DFT results

Crystal & Symmetry & Case & Functional & Remark & Energy relative to the R3 ordering [meV per atom] \\
\hline
GaAl3O6 & R32, No. 155 & - & revTPSS & doubtful: it includes the strain energy of another functional's geometry & 7.656 \\
Ga3AlO6 & R-3, No. 148 & - & LDA & doubtful: it includes the strain energy of another functional's geometry & 3.586 \\
InGa3O6 & R-3, No. 148 & ordered R-3 structure with 12% unlike-atom pairs & PBE & doubtful: it includes the strain energy of another functional's geometry & 2.264 \\
Sc3GaO6 & R-3, No. 148 & - & LDA & - & -5.947 \\